When Ga migration in bulk fcc Au is calculated with r2SCAN (remark: this method missed its lab check), the energy of the substitutional Ga above the most stable state of Ga there is 0.00 eV and the energy of the pair of substitutional Ga and a vacancy on Au sites above the most stable state of Ga there is 0.33 eV. When CH3C(CH2)CH2 adsorbed on the Al-terminated Al3Ta(110) surface is calculated with optB88-vdW//rev-vdW-DF2 (remark: the same calculation in rev-vdW-DF2 missed its lab check), the formation energy (against CH4(g) and H2(g)) is 2.53 eV.